According to r²SCAN+rVV10, the reaction P-O + HCl → P-Cl + H-O of one molecule with one P-O bond in P-doped silica glass (PSG, atomic P/Si = 1/8, Si<sub>32</sub>P<sub>4</sub>O<sub>74</sub> supercell) (in the reaction product of one representative 1.57 Å bond between the attacked P, bound to 4 O, and the leaving O, bridging 1 P and 1 Si at 122°) (remark: the glass is a bond-switching model; other bonds change too) has a distance between the attacked P and the leaving O of 2.60 angstrom, an internuclear distance r between the attacked phosphorus and the chlorine of the attacking molecule of 1.99 angstrom, an interatomic distance between the reacting molecule's Cl and the migrating H of 3.49 angstrom and a distance between the leaving O and the transferred H of 0.96 angstrom.
According to r²SCAN+rVV10, the reaction P-O + H2O → P-OH + H-O of one molecule with one P-O bond in BPSG with an atomic ratio B:P:Si = 3:2:14 (modeled as Si<sub>28</sub>B<sub>6</sub>P<sub>4</sub>O<sub>75</sub>) (at one 1.57 Å bond picked for a low transition state, with the attacked P bonded to 4 O, and the leaving O to 1 P and 1 Si at an angle of 128° to the bond, in the product) (remark: the glass is a bond-switching model) has a distance between the attacked P and the leaving O of 3.06 angstrom, an internuclear distance r between the attacked phosphorus and the oxygen of the attacking molecule of 1.56 angstrom, an interatomic distance between the reacting molecule's O and the migrating H of 4.14 angstrom and a distance between the leaving O and the transferred H of 0.96 angstrom.